* SnLaAsO (space group P-3m1): r2SCAN+rVV10 ρ 6.40 g/cc, decomposition energy (negative if stable) -42 meV per atom, cohesive energy (E_coh) 5.38 eV per atom